strontium iodide [#141] by r2SCAN+rVV10 → density 3.97 g/cm³, energy above competing phases 58 meV/atom, cohesive energy 3.50 eV/atom; vs experiment: SrI2 (Pbca): density = 4.5 g/cm³, cohesive energy = 3.23 eV per atom (heats of formation)
CsCrF6 [#148] by r2SCAN+U → energy to give off F2 1.55 eV per molecule, mass that the first step gives off as F2 6.4 %